According to rigid-ion Morse (force field), the (100) surface of GeSiO4 in Pmn21 (4.2 Å film) has a surface energy of 2.7 J/m².